DFT (PBEsol) gives Sb on the Sn site (next to 2 S and 4 Se) in Pb3Sn2S4Se in I4mm, No. 107 (sublattice concentration 1/10) a calculated gap between filled and empty levels of 0.000 eV. r²SCAN+rVV10 gives a neutral In vacancy (site 2 of 7) in In7GaTe3Se5 in P3m1 (48-atom cell) a calculated gap between filled and empty levels of 0.000 eV. DFT-LDA predicts that the neutral Ga vacancy (site 5 of 6) in Ga2PSb in P1, No. 1 (24-atom simulation cell) has a calculated gap between filled and empty levels of 0.000 eV. DD-PBE0 predicts that Bi on the Si site in Mg4TiSiO8 in C2/m, No. 12 (sublattice concentration 1/4) has a calculated gap between filled and empty levels of 2.168 eV, a net spin moment of the cell of 1 μB and a largest spin moment on one atom of 0.222 μB. HSE06 hybrid DFT gives Ta substituting for Hf in tetragonal SrHfO3 in I4/mcm (25% Ta) a calculated gap between filled and empty levels of 0.000 eV. DD-r²SCANH gives Cu on the Ge site (site 2 of 3) in CaGeO3 wollastonite (sublattice concentration 1/6) a calculated gap between filled and empty levels of 4.065 eV, a net spin moment of the cell of 3 μB and a largest spin moment on one atom of 1.119 μB. DFT (PBEsol) predicts that a neutral Ca self-interstitial in RbCaVCl6 in P312, No. 149 (27-atom simulation cell) has a calculated gap between filled and empty levels of 0.000 eV. r2SCAN meta-GGA gives Cd2Hg3Se3Te2 in Cm, No. 8 a calculated gap between filled and empty levels of 0.000 eV.